{"formula": "aqueous cleavage of the Sn-O bond of Sn(OH)3-OGa(OH)2(H2O) (a cluster model of an oxide of In, Ga, Zn or Sn, such as IGZO or ITO) by water", "case": "3 further explicit waters, in pure water, hydrolysis", "xc": "ωB97M-V/SMD//B3LYP-D4", "remark": "this method missed its lab check; includes the metal's uptake of water; the metal may hold too few waters; forms with a further bridge, which can be much lower, were left out", "free energy of the pre-reaction complex with respect to the isolated reactants at 25 °C [kJ mol⁻¹]": -63.5, "Gibbs free energy of activation for Sn–O bond cleavage at 25 °C relative to the separated reactants [kJ mol⁻¹]": -17.8, "Gibbs free energy of the product complex relative to the separated reactants at 25 °C [kJ mol⁻¹]": -32.2}
{"formula": "reaction of HCl with Al(OH)2(H2O)–NHAl(OH)2(H2O) (model compound for AlN) that cleaves the Al–N linkage in aqueous solution", "case": "3 further explicit waters, etchant at 1 mol/L, its parts already together, a path on which the metal first binds the new group", "xc": "r²SCAN-D4/SMD//B3LYP-D4", "remark": "this method missed its lab check; includes the metal's uptake of water; the metal may hold too few waters; forms with a further bridge, which can be much lower, were left out", "free energy of the pre-reaction complex with respect to the isolated reactants at 25 °C [kJ mol⁻¹]": -37.4, "ΔG of TS1 for Al-Cl bond formation at 25 °C with respect to the separate reactants [kJ mol⁻¹]": -12.3, "ΔG of the intermediate vs. separated reactants (bond intact, new ligand other than H2O on the metal, 25 °C) [kJ mol⁻¹]": -17.5, "free energy of the second transition state (Al–N bond breaking) relative to the isolated reactants at 25 °C [kJ mol⁻¹]": 18.2, "Gibbs free energy of the product complex relative to the separated reactants at 25 °C [kJ mol⁻¹]": -63.6}
{"formula": "the aqueous cleavage of the Si-N bond of SiF3-NHSiH3 (a cluster model of silicon nitride) by H3PO4 with H3O⁺", "case": "3 further explicit waters, etchant at 1 mol/L, its parts already together, associative path", "xc": "LC-ωPBE-D3(BJ)/SMD//B3LYP-D4", "remark": "this method missed its lab check", "free energy of the pre-reaction complex with respect to the isolated reactants at 25 °C [kJ mol⁻¹]": 27.9, "free energy of intermediate 1 (adduct) at 25 °C with respect to the separated reactants [kJ mol⁻¹]": 11.9, "Gibbs free energy of the second transition state (H transfer) relative to the separated reactants at 25 °C [kJ mol⁻¹]": 23.4, "Gibbs free energy change from the separated reactants to the second intermediate, an adduct, at 25 °C [kJ mol⁻¹]": -18.3, "relative Gibbs energy of TS3 at 25 °C (Si-O bond formation and H transfer, separated reactants = 0) [kJ mol⁻¹]": -8.0, "ΔG(separated reactants → adduct IM3) at 25 °C [kJ mol⁻¹]": -45.7}
{"formula": "aqueous cleavage of the Si-Si bond of Si(OH)3-SiH2BH3⁻ (a cluster model of boron-doped silicon) by F⁻", "case": "3 further explicit waters, etchant at 1 mol/L, associative path", "xc": "DLPNO-CCSD(T)/CBS//B3LYP-D4 plus ωB97M-V/SMD solvation", "remark": "this method missed its lab check; continuum solvation is poor at so high a charge", "free energy of the pre-reaction complex with respect to the isolated reactants at 25 °C [kJ mol⁻¹]": 28.9, "ΔG of TS1 for Si-F bond formation at 25 °C with respect to the separate reactants [kJ mol⁻¹]": 66.4, "Gibbs free energy of the intermediate (adduct) relative to the separated reactants at 25 °C [kJ mol⁻¹]": 55.0, "free energy of the second transition state (Si–Si bond breaking with hydrogen transfer) with respect to the isolated reactants at 25 °C [kJ mol⁻¹]": 117.1, "Gibbs free energy of the product complex relative to the separated reactants at 25 °C [kJ mol⁻¹]": -78.8}
{"formula": "aqueous cleavage of the Zr-O bond of Zr(OH)3-OSi(OH)3 (a cluster model of a silicate of Zr) by water", "case": "3 further explicit waters, in pure water, hydrolysis", "xc": "ωB97M-V/C-PCM//B3LYP-D4", "remark": "this method missed its lab check; includes the metal's uptake of water; the metal may hold too few waters; forms with a further bridge, which can be much lower, were left out", "free energy of the pre-reaction complex with respect to the isolated reactants at 25 °C [kJ mol⁻¹]": -58.1, "Gibbs free energy of activation for Zr–O bond cleavage at 25 °C relative to the separated reactants [kJ mol⁻¹]": 5.7, "Gibbs free energy of the product complex relative to the separated reactants at 25 °C [kJ mol⁻¹]": -26.7}
{"formula": "the aqueous cleavage of the Si-N bond of Si(OSiH3)2(NH2)-NHSiH3 (a cluster model of silicon oxynitride) by water (helped by H3PO4)", "case": "3 further explicit waters, etchant at 1 mol/L, associative path", "xc": "ωB97M-V/SMD//B3LYP-D4", "remark": "this method missed its lab check", "free energy of the pre-reaction complex with respect to the isolated reactants at 25 °C [kJ mol⁻¹]": 9.2, "ΔG of TS1 for Si-O bond formation at 25 °C with respect to the separate reactants [kJ mol⁻¹]": 18.0, "free energy of intermediate 1 (adduct) at 25 °C with respect to the separated reactants [kJ mol⁻¹]": -23.4, "Gibbs free energy of the second transition state (H transfer) relative to the separated reactants at 25 °C [kJ mol⁻¹]": 20.5, "Gibbs free energy change from the separated reactants to the second intermediate, an adduct, at 25 °C [kJ mol⁻¹]": -16.4, "Gibbs free energy of TS3 (Si-O bond formation) relative to the separated reactants at 25 °C [kJ mol⁻¹]": 8.4}
{"formula": "aqueous cleavage of the Si-O bond of Si(OSiH3)2(SiH3)-OSiH3 (a cluster model of silicon's native oxide) by acid hydrolysis with H3O⁺", "case": "3 further explicit waters, etchant at 1 mol/L, associative path", "xc": "ωB97M-V/SMD//B3LYP-D4", "remark": "this method missed its lab check; probably too high, as the hydronium must stay beside the bond", "free energy of the pre-reaction complex with respect to the isolated reactants at 25 °C [kJ mol⁻¹]": 47.2, "Gibbs free energy of the intermediate (adduct) relative to the separated reactants at 25 °C [kJ mol⁻¹]": 94.5, "Gibbs free energy of TS2 (Si–O bond cleavage with H transfer) relative to the separated reactants at 25 °C [kJ mol⁻¹]": 96.9, "Gibbs free energy of the product complex relative to the separated reactants at 25 °C [kJ mol⁻¹]": 56.7}
{"formula": "Si–C scission (cluster: SiF3-CH3, model for: low-k SiCOH, etchant: aq. F⁻)", "case": "2 further explicit waters, etchant at 1 mol/L, associative path", "xc": "r²SCAN-D4/SMD//B3LYP-D4", "remark": "this method missed its lab check", "free energy of the pre-reaction complex with respect to the isolated reactants at 25 °C [kJ mol⁻¹]": 33.5, "Gibbs free energy of the intermediate (adduct) relative to the separated reactants at 25 °C [kJ mol⁻¹]": -20.3, "Gibbs energy of the second transition state relative to the separated reactants (Si-O forms, Si-C breaks and H transfer, 25 °C) [kJ/mol]": 95.3, "Gibbs free energy of the product complex relative to the separated reactants at 25 °C [kJ mol⁻¹]": -124.4}
{"formula": "the aqueous cleavage of the Si-N bond of Si(OH)3-NH2 (a cluster model of silicon nitride) by water", "case": "6 further explicit waters, in pure water, associative path", "xc": "PBE0-D3(BJ)/SMD//B3LYP-D4", "remark": "this method missed its lab check", "free energy of the pre-reaction complex with respect to the isolated reactants at 25 °C [kJ mol⁻¹]": -0.1, "ΔG of TS1 for Si-O bond formation at 25 °C with respect to the separate reactants [kJ mol⁻¹]": 33.3, "free energy of intermediate 1 (adduct) at 25 °C with respect to the separated reactants [kJ mol⁻¹]": 28.3, "Gibbs free energy change from the separated reactants to the second intermediate, an adduct, at 25 °C [kJ mol⁻¹]": 39.4, "ΔG(separated reactants → adduct IM3) at 25 °C [kJ mol⁻¹]": -12.8, "ΔG(TS4) vs. separated reactants (Si–N cleavage, 25 °C) [kJ mol⁻¹]": 4.0}
{"formula": "the aqueous cleavage of the Si-N bond of Si(NH2)3-NH2 (a cluster model of silicon nitride) by HF", "case": "3 further explicit waters, etchant at 1 mol/L, associative path", "xc": "ωB97M-V/C-PCM//B3LYP-D4", "remark": "this method missed its lab check", "free energy of the pre-reaction complex with respect to the isolated reactants at 25 °C [kJ mol⁻¹]": 13.2, "ΔG of TS1 for Si-F bond formation at 25 °C with respect to the separate reactants [kJ mol⁻¹]": 18.0, "Gibbs free energy of the intermediate (adduct) relative to the separated reactants at 25 °C [kJ mol⁻¹]": -35.7, "free energy of the second transition state (Si–N bond breaking) relative to the isolated reactants at 25 °C [kJ mol⁻¹]": -22.2, "Gibbs free energy of the product complex relative to the separated reactants at 25 °C [kJ mol⁻¹]": -93.0}
{"formula": "the aqueous cleavage of the Hf-O bond of Hf(OH)3-OHf(OH)3 (a cluster model of HfO2) by HBr", "case": "3 further explicit waters, etchant at 1 mol/L, its parts already together, a path on which the metal first binds the new group", "xc": "ωB97M-V/SMD//B3LYP-D4", "remark": "this method missed its lab check; includes the metal's uptake of water; the metal may hold too few waters; forms with a further bridge, which can be much lower, were left out", "free energy of the pre-reaction complex with respect to the isolated reactants at 25 °C [kJ mol⁻¹]": -114.4, "ΔG of TS1 for Hf-Br bond formation at 25 °C with respect to the separate reactants [kJ mol⁻¹]": -92.4, "ΔG of the intermediate vs. separated reactants (bond intact, new ligand other than H2O on the metal, 25 °C) [kJ mol⁻¹]": -136.5, "free energy of the second transition state (Hf–O bond breaking) relative to the isolated reactants at 25 °C [kJ mol⁻¹]": -77.8, "Gibbs free energy of the product complex relative to the separated reactants at 25 °C [kJ mol⁻¹]": -95.0}
{"formula": "the aqueous oxidation of the Ge-Si bond of GeH2(SiH3)-SiH3 (a cluster model of SiGe) by peracetic acid with HF", "case": "3 further explicit waters, etchant at 1 mol/L, its parts already together, one-step oxidation", "xc": "LC-ωPBE-D3(BJ)/SMD//B3LYP-D4", "remark": "this method missed its lab check", "free energy of the pre-reaction complex with respect to the isolated reactants at 25 °C [kJ mol⁻¹]": 17.6, "Gibbs energy of the transition state relative to the separated reactants (Ge-O forms, Si-O forms, Ge-Si breaks, O-O breaks and 2 H transfers, 25 °C) [kJ/mol]": 128.9, "Gibbs free energy of the product complex relative to the separated reactants at 25 °C [kJ mol⁻¹]": -401.9}
{"formula": "aqueous cleavage of the Si-N bond of Si(OH)2-NH in the ring Si(OH)2NH(SiH2NH) (a cluster model of silicon nitride) by HF with H3O⁺", "case": "3 further explicit waters, etchant at 1 mol/L, its parts already together, associative path", "xc": "ωB97M-V/SMD//B3LYP-D4", "remark": "this method missed its lab check", "free energy of the pre-reaction complex with respect to the isolated reactants at 25 °C [kJ mol⁻¹]": -9.4, "Gibbs free energy of the intermediate (adduct) relative to the separated reactants at 25 °C [kJ mol⁻¹]": -75.5, "free energy of the second transition state (Si–N bond breaking) relative to the isolated reactants at 25 °C [kJ mol⁻¹]": -74.0, "Gibbs free energy of the product complex relative to the separated reactants at 25 °C [kJ mol⁻¹]": -146.9}
{"formula": "Si-Si bond cleavage in SiF3-SiH3 (a cluster model of silicon) by F⁻ in aqueous solution", "case": "3 further explicit waters, etchant at 1 mol/L, associative path", "xc": "ωB97M-V/C-PCM//B3LYP-D4", "remark": "this method missed its lab check", "free energy of the pre-reaction complex with respect to the isolated reactants at 25 °C [kJ mol⁻¹]": 32.4, "free energy of intermediate 1 (adduct) at 25 °C with respect to the separated reactants [kJ mol⁻¹]": -26.5, "ΔG of TS2 vs. separated reactants (Si–O formation, 25 °C) [kJ mol⁻¹]": -11.2, "Gibbs free energy change from the separated reactants to the second intermediate, an adduct, at 25 °C [kJ mol⁻¹]": -16.0, "Gibbs energy of the third transition state relative to the separated reactants (Si-Si breaks and 2 H transfers, 25 °C) [kJ/mol]": 45.8, "Gibbs free energy of the product complex relative to the separated reactants at 25 °C [kJ mol⁻¹]": -145.5}
{"formula": "wet-etch reaction in which HF in water breaks the Si-Si bond of silicon modeled as a Si(SiH3)2(OH)-SiH3 cluster", "case": "no further explicit waters, etchant at 1 mol/L, direct path with no adduct", "xc": "DLPNO-CCSD(T)/CBS//B3LYP-D4 plus ωB97M-V/SMD solvation", "remark": "this method missed its lab check", "free energy of the pre-reaction complex with respect to the isolated reactants at 25 °C [kJ mol⁻¹]": 6.8, "Gibbs energy of the transition state relative to the separated reactants (Si-F forms, Si-Si breaks and H transfer, 25 °C) [kJ/mol]": 177.0, "Gibbs free energy of the product complex relative to the separated reactants at 25 °C [kJ mol⁻¹]": -98.9}
{"formula": "aqueous cleavage of the B-O bond of [B(OH)2F-OSiH3]⁻ (a cluster model of borosilicate glass) by acid hydrolysis with H3O⁺", "case": "3 further explicit waters, etchant at 1 mol/L, dissociative path", "xc": "ωB97M-V/SMD//B3LYP-D4", "remark": "this method missed its lab check", "free energy of the pre-reaction complex with respect to the isolated reactants at 25 °C [kJ mol⁻¹]": -9.4, "Gibbs energy of the first transition state relative to the separated reactants (B-O breaks, 25 °C) [kJ/mol]": 23.1, "G_rel of the intermediate (bond cleaved without replacement, T = 25 °C, isolated reactants as zero) [kJ mol⁻¹]": 2.2, "ΔG of TS2 vs. separated reactants (B–O formation, 25 °C) [kJ mol⁻¹]": 21.7, "Gibbs free energy of the product complex relative to the separated reactants at 25 °C [kJ mol⁻¹]": 5.1}
{"formula": "aqueous cleavage of the Si-F bond of Si(OSiH3)3-F (a cluster model of fluorinated SiO2) by H3PO4", "case": "3 further explicit waters, etchant at 1 mol/L, associative path", "xc": "PBE0-D3(BJ)/SMD//B3LYP-D4", "remark": "this method missed its lab check", "free energy of the pre-reaction complex with respect to the isolated reactants at 25 °C [kJ mol⁻¹]": 29.2, "Gibbs free energy of the intermediate (adduct) relative to the separated reactants at 25 °C [kJ mol⁻¹]": 46.8, "Gibbs free energy of TS2 (Si–F bond cleavage with H transfer) relative to the separated reactants at 25 °C [kJ mol⁻¹]": 71.3, "Gibbs free energy of the product complex relative to the separated reactants at 25 °C [kJ mol⁻¹]": 32.3}
{"formula": "the aqueous oxidation of the Si-Si bond of Si(OH)3-SiH3 (a cluster model of silicon) by ClO⁻", "case": "3 further explicit waters, etchant at 1 mol/L, one-step oxidation", "xc": "ωB97M-V/SMD//B3LYP-D4", "remark": "this method missed its lab check", "free energy of the pre-reaction complex with respect to the isolated reactants at 25 °C [kJ mol⁻¹]": 11.4, "Gibbs energy of the transition state relative to the separated reactants (2 Si-O bonds form, Si-Si breaks and O-Cl breaks, 25 °C) [kJ/mol]": 34.7, "Gibbs free energy of the product complex relative to the separated reactants at 25 °C [kJ mol⁻¹]": -521.9}
{"formula": "aqueous oxidation of the Si-Si bond of SiH(OSiH3)(SiH3)-SiH3 (a cluster model of silicon's native oxide) by peracetic acid", "case": "3 further explicit waters, etchant at 1 mol/L, multistep oxidation", "xc": "PBE0-D3(BJ)/SMD//B3LYP-D4", "remark": "this method missed its lab check", "free energy of the pre-reaction complex with respect to the isolated reactants at 25 °C [kJ mol⁻¹]": 25.2, "ΔG(separated reactants → TS1) for Si-O formation with 2 H transfers at 25 °C [kJ mol⁻¹]": 62.8, "Gibbs free energy of the intermediate (adduct) relative to the separated reactants at 25 °C [kJ mol⁻¹]": 57.4, "G_rel of TS2 (Si–O formation, Si–Si and O–O scission, 25 °C, zero at isolated reactants) [kJ mol⁻¹]": 78.2, "Gibbs free energy of the product complex relative to the separated reactants at 25 °C [kJ mol⁻¹]": -476.5}
{"formula": "NH4⁺-assisted cleavage by F⁻ of the Si–O bond in a SiF3-OSi(OH)3 cluster representing SiO2 in water", "case": "3 further explicit waters, etchant at 1 mol/L, its parts already together, associative path", "xc": "ωB97M-V/SMD//B3LYP-D4", "remark": "this method missed its lab check", "free energy of the pre-reaction complex with respect to the isolated reactants at 25 °C [kJ mol⁻¹]": 7.8, "ΔG of TS1 for Si-F bond formation at 25 °C with respect to the separate reactants [kJ mol⁻¹]": 10.4, "free energy of intermediate 1 (adduct) at 25 °C with respect to the separated reactants [kJ mol⁻¹]": -38.6, "ΔG of TS2 vs. separated reactants (Si–O formation, 25 °C) [kJ mol⁻¹]": -19.0, "Gibbs free energy change from the separated reactants to the second intermediate, an adduct, at 25 °C [kJ mol⁻¹]": -33.7, "ΔG(separated reactants → adduct IM3) at 25 °C [kJ mol⁻¹]": 0.6}
{"formula": "the aqueous cleavage of the Si-Br bond of Si(SiH3)3-Br (a cluster model of silicon after a halogen's etch) by water (helped by HF)", "case": "3 further explicit waters, etchant at 1 mol/L, associative path", "xc": "PBE0-D3(BJ)/SMD//B3LYP-D4", "remark": "this method missed its lab check", "free energy of the pre-reaction complex with respect to the isolated reactants at 25 °C [kJ mol⁻¹]": 33.6, "Gibbs free energy of the intermediate (adduct) relative to the separated reactants at 25 °C [kJ mol⁻¹]": 30.4, "Gibbs free energy of the product complex relative to the separated reactants at 25 °C [kJ mol⁻¹]": 12.0}
{"formula": "wet-etch reaction in which HF in water breaks the Si-Si bond of silicon modeled as a Si(OH)3-SiH3 cluster", "case": "4 further explicit waters, etchant at 1 mol/L, associative path", "xc": "DLPNO-CCSD(T)/CBS//B3LYP-D4 plus ωB97M-V/SMD solvation", "remark": "this method missed its lab check", "free energy of the pre-reaction complex with respect to the isolated reactants at 25 °C [kJ mol⁻¹]": 22.8, "ΔG of TS1 for Si-F bond formation at 25 °C with respect to the separate reactants [kJ mol⁻¹]": 69.6, "free energy of intermediate 1 (adduct) at 25 °C with respect to the separated reactants [kJ mol⁻¹]": 43.8, "Gibbs energy change from the separated reactants to transition state 2 (Si–Si bond scission) at 25 °C [kJ mol⁻¹]": 76.7, "relative Gibbs energy ΔG of INT2 (bond cleaved, incoming group bound to the central atom, 25 °C, separated reactants as zero) [kJ mol⁻¹]": 65.4, "ΔG(TS3, H transfer) vs. separated reactants at 25 °C [kJ mol⁻¹]": 71.1}
{"formula": "aqueous cleavage of the Si-N bond of Si(SiH3)(NH2)2-NHSiH3 (a cluster model of silicon-rich nitride) by F⁻", "case": "3 further explicit waters, etchant at 1 mol/L, associative path", "xc": "r²SCAN-D4/SMD//B3LYP-D4", "remark": "this method missed its lab check", "free energy of the pre-reaction complex with respect to the isolated reactants at 25 °C [kJ mol⁻¹]": 17.3, "ΔG of TS1 for Si-F bond formation at 25 °C with respect to the separate reactants [kJ mol⁻¹]": 51.8, "free energy of intermediate 1 (adduct) at 25 °C with respect to the separated reactants [kJ mol⁻¹]": 28.0, "Gibbs free energy change from the separated reactants to the second intermediate, an adduct, at 25 °C [kJ mol⁻¹]": 57.1, "Gibbs free energy of the product complex relative to the separated reactants at 25 °C [kJ mol⁻¹]": -1.9}
{"formula": "aqueous-phase reaction of OH⁻ with the hydrogen-terminated Si10 cage that cleaves the SiH-Si bond at a corner representing the (111) surface", "case": "3 further explicit waters, etchant at 1 mol/L, direct path with no adduct", "xc": "r²SCAN-D4/SMD//B3LYP-D4", "remark": "this method missed its lab check", "free energy of the pre-reaction complex with respect to the isolated reactants at 25 °C [kJ mol⁻¹]": 28.6, "Gibbs free energy of TS1 (Si–O formation, Si–Si cleavage and H transfer) relative to the separated reactants at 25 °C [kJ mol⁻¹]": 63.3, "intermediate free energy referenced to the free reactants (bond broken, entering group bonded to the centre, 25 °C) [kJ mol⁻¹]": 31.7, "Gibbs free energy of the second transition state (H transfer) relative to the separated reactants at 25 °C [kJ mol⁻¹]": 44.6, "Gibbs free energy of the product complex relative to the separated reactants at 25 °C [kJ mol⁻¹]": -42.5}